Computed values

Calculations on an O atom (neighbours Ga at 1.90 Å (which has 4 O), In at 2.12 Å (5 O), In at 2.30 Å (5 O), In at 2.59 Å (6 O); 3.93 Å from the defect) at an O vacancy (charge +2; the missing O was bonded to 1 In, 1 Ga and 1 Zn; nearest metals In at 2.2 Å, Ga at 2.4 Å, Zn at 2.7 Å, Zn at 2.8 Å and In at 3.2 Å) in amorphous InGaZnO4 with r²SCAN (remark: not checked against measurements; a learned potential made the glass; without the cell's charged background, about 0.2 eV higher per unit of positive charge; with the core hole its sign may differ) yield an initial-state O 1s core-level binding energy shift relative to the O average in the defect-free film of 0.71 eV and an O 1s BE shift (initial state only, same atom, defective minus pristine) of 1.15 eV.